{"formula": "gaseous MoCl3(OtBu)", "case": "name: (tert-butoxo)trichloromolybdenum", "xc": "binary-encounter-Bethe (BEB) theory on G0W0 levels//ωB97X-D3(BJ)", "remark": "not checked against measurements", "maximum total electron ionization cross section σ_max [Å²]": 28.1, "electron ionization (EI) cross-section peak energy [eV]": 74}
{"formula": "gaseous TiCl3(NEt2)", "case": "name: trichloro(diethylamido)titanium", "xc": "binary-encounter-Bethe (BEB) theory on G0W0 levels//ωB97X-D3(BJ)", "remark": "not checked against measurements", "maximum total electron ionization cross section σ_max [Å²]": 27.4, "electron ionization (EI) cross-section peak energy [eV]": 72}
{"formula": "gaseous SnH3(NCO)", "case": "name: trihydrido(isocyanato)tin", "xc": "binary-encounter-Bethe (BEB) theory on Hartree-Fock orbitals with an ωB97M-V threshold", "remark": "this method missed its lab check", "maximum total electron ionization cross section σ_max [Å²]": 8.67}
{"formula": "gaseous Ta(SiH3)F4", "case": "name: tetrafluoro(silyl)tantalum", "xc": "binary-encounter-Bethe (BEB) theory on G0W0 levels//ωB97X-D3(BJ)", "remark": "not checked against measurements", "maximum total electron ionization cross section σ_max [Å²]": 12.8, "electron ionization (EI) cross-section peak energy [eV]": 91}
{"formula": "gaseous SiH(OSiH3)", "case": "name: hydrido(siloxo)silicon", "xc": "binary-encounter-Bethe (BEB) theory on G0W0 levels//ωB97X-D3(BJ)", "remark": "this method missed its lab check", "maximum total electron ionization cross section σ_max [Å²]": 9.67}
{"formula": "gaseous AlH3(py)", "case": "name: trihydrido(pyridine)aluminium", "xc": "binary-encounter-Bethe (BEB) theory on Hartree-Fock orbitals with an ωB97M-V threshold", "remark": "this method missed its lab check", "maximum total electron ionization cross section σ_max [Å²]": 15.7}
{"formula": "gaseous MoOCl(NEtMe)", "case": "name: chloro(ethylmethylamido)oxomolybdenum", "xc": "binary-encounter-Bethe (BEB) theory on G0W0 levels//ωB97X-D3(BJ)", "remark": "not checked against measurements; a ground state's spin is unsure", "maximum total electron ionization cross section σ_max [Å²]": 21.3, "electron ionization (EI) cross-section peak energy [eV]": 75}
{"formula": "gaseous Hf(NH3)", "case": "name: amminehafnium", "xc": "binary-encounter-Bethe (BEB) theory on G0W0 levels//ωB97X-D3(BJ)", "remark": "not checked against measurements", "maximum total electron ionization cross section σ_max [Å²]": 13.4, "electron ionization (EI) cross-section peak energy [eV]": 44}
{"formula": "gaseous ScCl2", "case": "name: scandium dichloride", "xc": "binary-encounter-Bethe (BEB) theory on G0W0 levels//ωB97X-D3(BJ)", "remark": "not checked against measurements", "maximum total electron ionization cross section σ_max [Å²]": 11.3, "electron ionization (EI) cross-section peak energy [eV]": 66}
{"formula": "gaseous LuF2", "case": "name: lutetium difluoride", "xc": "binary-encounter-Bethe (BEB) theory on G0W0 levels//ωB97X-D3(BJ)", "remark": "not checked against measurements", "maximum total electron ionization cross section σ_max [Å²]": 6.88, "electron ionization (EI) cross-section peak energy [eV]": 108}
{"formula": "gaseous SnH3(NEt2)", "case": "name: (diethylamido)trihydridotin", "xc": "binary-encounter-Bethe (BEB) theory on Hartree-Fock orbitals with an ωB97M-V threshold", "remark": "this method missed its lab check", "maximum total electron ionization cross section σ_max [Å²]": 18.0}
{"formula": "gaseous SnMe3(NHtBu)", "case": "name: (tert-butylamido)trimethyltin", "xc": "binary-encounter-Bethe (BEB) theory on Hartree-Fock orbitals with an ωB97M-V threshold", "remark": "this method missed its lab check", "maximum total electron ionization cross section σ_max [Å²]": 25.7}
{"formula": "gaseous BCl(AsH3)", "case": "name: (arsine)chloroboron", "xc": "binary-encounter-Bethe (BEB) theory on Hartree-Fock orbitals with an ωB97M-V threshold", "remark": "this method missed its lab check", "maximum total electron ionization cross section σ_max [Å²]": 10.4}
{"formula": "gaseous AsOI2", "case": "name: diiodooxoarsenic", "xc": "binary-encounter-Bethe (BEB) theory on Hartree-Fock orbitals with an ωB97M-V threshold", "remark": "this method missed its lab check", "maximum total electron ionization cross section σ_max [Å²]": 14.1}
{"formula": "gaseous Al(OAc)", "case": "name: (acetato)aluminium", "xc": "binary-encounter-Bethe (BEB) theory on G0W0 levels//ωB97X-D3(BJ)", "remark": "this method missed its lab check", "maximum total electron ionization cross section σ_max [Å²]": 10.8}
{"formula": "gaseous WF6(NMe3)", "case": "name: hexafluoro(trimethylamine)tungsten", "xc": "binary-encounter-Bethe (BEB) theory on G0W0 levels//ωB97X-D3(BJ)", "remark": "not checked against measurements", "maximum total electron ionization cross section σ_max [Å²]": 21.7, "electron ionization (EI) cross-section peak energy [eV]": 100}
{"formula": "gaseous Co(acac)2", "case": "name: bis(acetylacetonato)cobalt", "xc": "binary-encounter-Bethe (BEB) theory on G0W0 levels//ωB97X-D3(BJ)", "remark": "not checked against measurements", "maximum total electron ionization cross section σ_max [Å²]": 34.9, "electron ionization (EI) cross-section peak energy [eV]": 84}
{"formula": "gaseous TiMeF", "case": "name: fluoro(methyl)titanium", "xc": "binary-encounter-Bethe (BEB) theory on G0W0 levels//ωB97X-D3(BJ)", "remark": "not checked against measurements", "maximum total electron ionization cross section σ_max [Å²]": 8.93, "electron ionization (EI) cross-section peak energy [eV]": 80}
{"formula": "gaseous GaMeCl2", "case": "name: dichloro(methyl)gallium", "xc": "binary-encounter-Bethe (BEB) theory on Hartree-Fock orbitals with an ωB97M-V threshold", "remark": "this method missed its lab check", "maximum total electron ionization cross section σ_max [Å²]": 11.6}
{"formula": "gaseous AlOF2", "case": "name: difluorooxoaluminium", "xc": "binary-encounter-Bethe (BEB) theory on G0W0 levels//ωB97X-D3(BJ)", "remark": "this method missed its lab check", "maximum total electron ionization cross section σ_max [Å²]": 5.94}
{"formula": "gaseous PH2Ph", "case": "name: phenylphosphine", "xc": "binary-encounter-Bethe (BEB) theory on G0W0 levels//ωB97X-D3(BJ)", "remark": "this method missed its lab check", "maximum total electron ionization cross section σ_max [Å²]": 18.5}
{"formula": "gaseous ScCl2(OiPr)", "case": "name: dichloro(isopropoxo)scandium", "xc": "binary-encounter-Bethe (BEB) theory on G0W0 levels//ωB97X-D3(BJ)", "remark": "not checked against measurements", "maximum total electron ionization cross section σ_max [Å²]": 20.6, "electron ionization (EI) cross-section peak energy [eV]": 74}
{"formula": "gaseous OsO4", "case": "name: osmium tetroxide", "xc": "binary-encounter-Bethe (BEB) theory on G0W0 levels//ωB97X-D3(BJ)", "remark": "not checked against measurements", "maximum total electron ionization cross section σ_max [Å²]": 9.98, "electron ionization (EI) cross-section peak energy [eV]": 98}
{"formula": "gaseous SnH2F2", "case": "name: difluorodihydridotin", "xc": "binary-encounter-Bethe (BEB) theory on G0W0 levels//ωB97X-D3(BJ)", "remark": "this method missed its lab check", "maximum total electron ionization cross section σ_max [Å²]": 6.36}
{"formula": "gaseous SiF(OSiH3)", "case": "name: fluoro(siloxo)silicon", "xc": "binary-encounter-Bethe (BEB) theory on G0W0 levels//ωB97X-D3(BJ)", "remark": "this method missed its lab check", "maximum total electron ionization cross section σ_max [Å²]": 9.49}
{"formula": "gaseous Ti(NMe2)3(OSiH3)", "case": "name: tris(dimethylamido)(siloxo)titanium", "xc": "binary-encounter-Bethe (BEB) theory on G0W0 levels//ωB97X-D3(BJ)", "remark": "not checked against measurements", "maximum total electron ionization cross section σ_max [Å²]": 36.4, "electron ionization (EI) cross-section peak energy [eV]": 74}
{"formula": "gaseous CuCl(OH)", "case": "name: chloro(hydroxo)copper", "xc": "binary-encounter-Bethe (BEB) theory on G0W0 levels//ωB97X-D3(BJ)", "remark": "not checked against measurements", "maximum total electron ionization cross section σ_max [Å²]": 8.29, "electron ionization (EI) cross-section peak energy [eV]": 96}
{"formula": "gaseous ZrCp(OH)2", "case": "name: (cyclopentadienyl)dihydroxozirconium", "xc": "binary-encounter-Bethe (BEB) theory on G0W0 levels//ωB97X-D3(BJ)", "remark": "not checked against measurements", "maximum total electron ionization cross section σ_max [Å²]": 21.8, "electron ionization (EI) cross-section peak energy [eV]": 74}
{"formula": "gaseous HfF3", "case": "name: hafnium trifluoride", "xc": "binary-encounter-Bethe (BEB) theory on G0W0 levels//ωB97X-D3(BJ)", "remark": "not checked against measurements", "maximum total electron ionization cross section σ_max [Å²]": 7.66, "electron ionization (EI) cross-section peak energy [eV]": 102}
{"formula": "gaseous AlH3(NEtMe2)", "case": "name: (ethyldimethylamine)trihydridoaluminium (DMEAA)", "xc": "binary-encounter-Bethe (BEB) theory on G0W0 levels//ωB97X-D3(BJ)", "remark": "this method missed its lab check", "maximum total electron ionization cross section σ_max [Å²]": 18.3}
{"formula": "gaseous Al(O2CH)2", "case": "name: bis(formato)aluminium", "xc": "binary-encounter-Bethe (BEB) theory on Hartree-Fock orbitals with an ωB97M-V threshold", "remark": "this method missed its lab check", "maximum total electron ionization cross section σ_max [Å²]": 10.9}
{"formula": "gaseous InH2(NMe3)", "case": "name: dihydrido(trimethylamine)indium", "xc": "binary-encounter-Bethe (BEB) theory on G0W0 levels//ωB97X-D3(BJ)", "remark": "this method missed its lab check", "maximum total electron ionization cross section σ_max [Å²]": 17.2}